Computed values

crystal & space group & case & method & remark & result \\
\hline
an isolated pair of neutral Sc and Ru atoms & - & lowest electronic state found, classical scattering by the repulsive part of the potential, by centre-of-mass energy & scalar-relativistic r2SCAN & not checked against measurements & σ$_{m}$ at 100 eV 3.61 Å²; σ$_{m}$ at 300 eV 2.36 Å²; σ$_{m}$ at 1000 eV 1.33 Å²; σ$_{m}$ at 3000 eV 0.670 Å² \\
Ti(C$_{6}$H$_{6}$) on Si-terminated C54-TiSi$_{2}$(111) & - & - & optB88-vdW//rev-vdW-DF2 & the same calculation in rev-vdW-DF2 missed its lab check & formation energy (reference species: Ti(s), CH$_{4}$(g), H$_{2}$(g)) 4.10 eV \\
freestanding (210)-oriented antipolar Pbca Hf$_{0.5}$Zr$_{0.5}$O$_{2}$ thin film with a thickness of 3 cation layers & - & indices in the a, b, c = 10.0, 5.2, 5.1 Å setting, Hf/Zr alternating plane by plane, adsorbate-free & r2SCAN+rVV10 & the same calculation in HSE06 missed its lab check; it may have no barrier to the lower form; only metastable; the k-mesh can miss a band edge & ionization energy from the bulk VBM averaged over both surfaces 6.14 eV \\
Ge dangling bond (backed by three Ge) with added H near the interface of GeO2 on Ge(001) (model 2) & - & z = 2.3 Å into Ge, with z = 0 at interface 1 & DFT-r2SCAN & one site in one model; shallow levels aren't counted; a lower structure may be missing & charge state of lowest formation energy over the whole Ge band gap 0.00 e \\
HfO$_{2}$ & Pca2$_{1}$ & $\mathrm{Na_{Hf}}$ center & DFT-r2SCAN & - & no. of unpaired electrons for defect charge -1 0.0; no. of unpaired electrons for defect charge -2 1; no. of unpaired electrons for defect charge -3 0.0 \\
a-Hf$_{2}$Si$_{2}$O$_{5}$N$_{2}$ & - & reaction Si-N + H2O → Si-OH + H-N of one molecule with one Si-N bond, mean value for 3 representative bonds & r2SCAN on r2SCAN+rVV10 geometries & the same calculation in r2SCAN+rVV10 missed its lab check on reaction energies; a learned potential made the glass; the search is unsure in glasses with a metal; many such bonds gave no path; at some sites the attacked bond doesn't fully break & reaction energy relative to the gas-phase molecule and the pristine glass (negative = exothermic) 0.72 eV \\
Si(100)-(2×1) with every dimer capped by one OH and one H, the OH groups aligned on one side of the row & - & surface Si atom (bonded to 3 Si, and to F of the adsorbate; 1.5 Å below the adsorbate-free surface's top heavy atom) beside reacted XeF2 (split into Xe (with no bond to the surface) and 2 × F (on Si)), θ = 0.85 nm⁻² & PBEsol ΔSCF on r2SCAN+rVV10 geometries & its lab check passed, but had no case like this; other products may be lower & binding energy E$_{b}$ of the silicon 2p3/2 level with respect to the vacuum level of the surface without adsorbates (calibrated to one measured line) 104.86 eV; Si 2p3/2 relative binding energy (substrate line set to zero) 1.15 eV \\
α-cristobalite SiO2(101) with 4.9 single silanols per nm² & - & C atom (in C5H13O2Si; bonded to 3 H and O; one of 2 alike) of the adsorbed product of the step O-H* + Si(nPr)(OMe)3 → O-Si(nPr)(OMe)2* + MeOH, coverage 0.61 per nm² & r2SCAN on r2SCAN+rVV10 geometries & the product may have lower forms & Bader charge on C in the ground state 0.49 e; Q$_{Bader}$ of C (final state, incl. core-hole charge) -0.56 e; adsorbate Bader electron gain in the core-hole state (overstates charge transfer) 0.08; full span of initial-state C 1s XPS shifts within the set of like atoms (highest − lowest) 0.12 eV \\